With r2SCAN-L, we obtain for InAuTeSe [P1] an energy of mixing from AuInTe2 and AuInSe2 in the P1 structure of 9.978 meV/atom.

With DFT-PBEsol, we obtain for SbAlF6 [R-3] (remark: without LO-TO splitting) a highest zone-center phonon of 589 cm-1.

With PET-OMat-S (machine-learned potential), we obtain for corundum-type V2O3 [R-3c] ((10-10)-plane biaxial strain: -1.2%) an energy relative to the unstrained cell of 2.637 meV/atom and a mean in-plane stress, positive in tension of -3.284 GPa.

With DFT-r2SCAN, we obtain for Zn2Mg3O5 [R-3m] (at p = 4 GPa) a mean lattice thermal conductivity at 300 K of 13.15 W/(m K), a lattice thermal conductivity across the c axis at 300 K of 15.34 W/(m K), a lattice thermal conductivity along the c axis at 300 K of 8.772 W/(m K) and a mean lattice thermal conductivity at 300 K with a single isotope of each element of 13.62 W/(m K).

With DFT-PBEsol, we obtain for Na2Cs2OIBr [I4mm] (remark: without LO-TO splitting) a highest zone-center phonon of 294 cm-1.

Calculations on Nb2AlLuO8 [Cm] with DFT (LDA) yield a calculated band gap of 3.11 eV.

Calculations on Nb2SrCa2BaO9 [P-3m1] with DFT-r2SCAN yield a formation energy of -3.08 eV/atom.

Calculations on Be3HgSTe3 [Amm2] with MACE-MPA-0 (machine-learned potential) yield a bulk modulus of 62 GPa.

With DFT-PBEsol, we obtain for LaSi2NbO8 [I-4m2] (remark: doubtful) a hole mass (harmonic mean over directions) of 1.244 m_e.

With PBEsol+SOC, we obtain for D019 Co3W [P63/mmc] a calculated band gap of 0.00 eV.

With PET-MAD-S 1.6 (machine-learned potential), we obtain for AlGa2ZnBa [I-4m2] a bulk modulus of 51 GPa.

With DFT (LDA), we obtain for rock-salt MgSe [Fm-3m] (+3.6% uniaxial strain along [001]) an energy relative to the unstrained cell of 8.268 meV/atom and a uniaxial stress, positive in tension of 3.552 GPa.